* [Cd(C6H5O7)(OH)(H2O)2]²⁻(aq), octahedral, singlet, ligand bound by 1 alcohol OH and 2 carboxyl O, protonated at coordinated alcohol O; ligand, in any protonation state: citrate: B3LYP-D4/C-PCM with 12 explicit outer waters average Cd–O(carboxyl) bond length 2.338 Å, mean d(Cd–OH, alcohol) 2.399 Å, mean Cd–OH bond distance 2.181 Å, d_avg(Cd–OH₂) 2.388 Å, H-bond count with outer waters (solute as donor) 4, number of solute–outer water hydrogen bonds with the solute as acceptor 11
* [Cd(C3H3O4)(H2O)5]⁺(aq), octahedral, singlet, ligand bound by 1 carboxyl O, protonated at carboxyl O; ligand, in any protonation state: malonate: B3LYP-D4/C-PCM with 12 explicit outer waters average Cd–O(carboxyl) bond length 2.316 Å, d_avg(Cd–OH₂) 2.351 Å, H-bond count with outer waters (solute as donor) 9, number of solute–outer water hydrogen bonds with the solute as acceptor 6